First-principles data

According to GAM, cubic boron arsenide (+3.38% shear deformation between [110] and [001]) has a computed band-gap energy of 1.28 eV. As measured, unstrained BAs (zincblende, F-43m) has a band gap of 1.82 eV. At the r2SCAN level, Sn3Si7 in I-4m2 shows a computed band-gap energy of 0.00 eV.